{"compound": "Heusler Co2MnSn", "method": "hybrid DFT (HSE06)", "remark": "doubtful", "lowest zone-center optical phonon frequency (negative if imaginary) [cm-1]": 154.2}